{"compound": "CuMg4O5", "space_group": "#58", "method": "DFT (r2SCAN)", "bulk modulus [GPa]": 156}
{"compound": "KNaGa2Te4", "space_group": "#15", "method": "r2SCAN+rVV10", "bulk modulus [GPa]": 19}
{"compound": "BeB2C2", "space_group": "#59", "method": "DFT (r2SCAN)", "bulk modulus [GPa]": 202}
{"compound": "Sc2CoIrSi2", "space_group": "#26", "method": "DFT (r2SCAN)", "bulk modulus [GPa]": 142}